Calculated properties

pristine molybdenum (110) substrate, N atom (bonded to O, and to 3 Mo of the surface) of intact adsorbed NO, coverage 0.89 per nm² | PBEsol ΔSCF on r2SCAN+rVV10 geometries (remark: not checked against measurements) | core-level N 1s binding-energy shift (relative to N bonded to 3 H in gaseous NH3, after adding the adsorbate-free surface's work function): -2.44 eV
SiO₂ on polar GaN surfaces, N atom (bonded to 4 Ga at 1.89 to 2.05 Å; 4.7 Å from the defect's centre; 1.2 Å into the GaN from the interface at the N face (000-1) of GaN) at an N vacancy (charge +3; 5.9 Å into the GaN from the interface at the N face (000-1) of GaN) in a stack | HSE06 ΔSCF (remark: atoms' shifts narrowly missed their lab check; one small model of the interface; not converged with the cell's size) | core-level N 1s binding-energy shift (relative to the mean line inside the GaN without the defect): 0.41 eV
bare m-HfO₂(001) surface, N atom (bonded to 2 C, and to Hf of the surface) of intact adsorbed pyridine, coverage 0.95 per nm² | PBEsol ΔSCF on r2SCAN+rVV10 geometries (remark: not checked against measurements; the surface is metastable, as it has a lower form; a bond of the surface opens) | core-level N 1s binding-energy shift (relative to N bonded to 2 C in gaseous pyridine): 1.13 eV
bare Si(100), with buckled dimers (p(2×2)), N atom (bonded to 2 C and Hf) of intact adsorbed HfCp(NMe2)3, coverage 0.85 per nm² | r2SCAN ΔSCF on r2SCAN+rVV10 geometries (remark: not checked against measurements; partly dissociated, with a bond stretched by over 18%) | core-level N 1s binding-energy shift (relative to N bonded to 2 C and Hf in gaseous HfCp(NMe2)3): 0.34 eV | initial-state part of the N 1s shift (relative to N bonded to 2 C and Hf in gaseous HfCp(NMe2)3): 1.99 eV | final-state (screening) part of the N 1s shift (relative to N bonded to 2 C and Hf in gaseous HfCp(NMe2)3): -1.65 eV